Calculated properties

Compound & Symmetry & System & Theory & Remark & Result \\
\hline
clean TiN(100) slab & - & O atom (bonded to H and C, and to Ti of the surface; donating an H bond to N) of intact adsorbed EtOH, coverage 0.86 per nm² & r2SCAN ΔSCF on r2SCAN+rVV10 geometries & not checked against measurements; the hole is probably overscreened in this small cell & core-level O 1s binding-energy shift (relative to O bonded to H and C in gaseous EtOH, after adding the adsorbate-free surface's work function) -1.79 eV; final-state (screening) part of the O 1s shift (relative to O bonded to H and C in gaseous EtOH, after adding the adsorbate-free surface's work function) -2.90 eV \\
gas-phase reaction As(NEt2)3 → As(NHEt)(NEt2)2 + C2H4 & - & - & transition-state theory on CCSD(T)//PBE0-D3(BJ) & not checked against measurements & log10(k∞/s⁻¹) at 200 °C -16.1; log10(k∞/s⁻¹) at 300 °C -10.9; log10(k∞/s⁻¹) at 400 °C -7.3 \\
Ta/GaSe monolayer with one upper-face Se monovacancy (one Ta atom, no substrate) & - & - & RPBE on r2SCAN+rVV10 geometries & the same calculation in r2SCAN+rVV10 missed its lab check; the atom pulls one of the sheet's from its place & depth of the deepest binding site below the free-atom energy (positive if bound) 5.83 eV; E$_{TS}$ − E$_{free}$ atom for penetration through the sheet -3.86 eV; most favourable site energy, adatom on the perfect sheet taken as zero -4.93 eV; E$_{TS}$ for penetration vs. adatom on the pristine sheet -2.96 eV \\
gas-phase dissociative electron attachment e⁻ + [AlMe2(OiPr)]2 → AlMe2(OiPr)⁻ + AlMe2(OiPr) & - & - & PBE0-D3(BJ)//ωB97X-D3(BJ) & not checked against measurements & thermodynamic energy threshold E$_{thr}$ at 0 K 2.57 eV \\
Σ67 (337)[1-10] symmetric tilt grain boundary in diamond-cubic Ge & - & - & DFT-PBEsol & not checked against measurements; a lower structure may exist; may depend on the cell's size & grain boundary energy per unit area 0.483 J/m^2 \\
α-quartz silica & - & aluminum substituting for silicon (AlSi), charge +1, spin 1, about C2 symmetry & DD-PBE0 on HSE06 geometries & HSE06, which gave the structure, may spread the hole too far & total spin population on the Al atoms -0.02 electrons; total spin population on the O atoms 2.04 electrons; total spin population on the Si atoms -0.03 electrons \\
Si(111) with one Cl on every top Si atom after Cl→F exchange of 7.8 per nm² & - & 1.15 nm² cell & r2SCAN+rVV10 & from a provisional projection & back-bond strength as mean ICOHP before modification, Si–Si bonds that stay intact at surface Si bonding to 1 added F -5.52 eV; post-modification mean ICOHP of surviving Si-Si back bonds at surface Si bonded to 1 added F -5.70 eV \\
an isolated pair of neutral O and S atoms & - & lowest electronic state found, spin-unrestricted & scalar-relativistic r2SCAN & - & excess of α over β electrons at an interatomic distance of 0.8 Å 2; excess of α over β electrons at an interatomic distance of 0.9 Å 2; excess of α over β electrons at an interatomic distance of 1 Å 2; excess of α over β electrons at an interatomic distance of 1.1 Å 2; excess of α over β electrons at an interatomic distance of 1.2 Å 2; excess of α over β electrons at an interatomic distance of 1.3 Å 2 \\
O interstitial near the amorphous HfO$_2$/amorphous SiO$_2$ interface & - & 2.2 Å into the amorphous SiO2 from interface 2, bonded to 1 O + 1 Si at charge 0, bonded to 1 Hf + 1 Si at charge -2 & DFT-r2SCAN & one site in one model; a metastable level in HSE06; includes a wider rearrangement of the stack; the defect moves or rebonds away from this site; not converged with the cell's size; the same calculation in HSE06 missed its lab check & E$_t$ − E$_v$ (0/-1), a-HfO$_2$ 0.78 eV; E$_t$ − E$_v$ (-1/-2), a-HfO$_2$ 0.48 eV \\
the reaction WOBr* → WBr* + O* on W(110) & - & - & RPBE//rev-vdW-DF2 & further bonds break past the saddle & intrinsic activation energy of the surface step, from the adsorbed reactant 1.29 eV \\
bixbyite In2O3 & Ia-3 & Ni on In's site, on the In site with 6 O neighbours at a mean 2.18 Å, net spin 0 μB at charge +1 and 1 μB at charge 0 & DFT-HSE06 & - & ΔQ (+1/0) 2.25 amu^½ Å; max. atomic displacement, +1/0 0.26 Å \\
wurtzite AlN alloyed with B at 16.7% of the cation sites & - & (0001) film at +2% biaxial strain, one quasi-random Al40B8N48 cell & DFT (LDA) & not checked against measurements & open-circuit longitudinal sound velocity along the c axis 10.83 km/s \\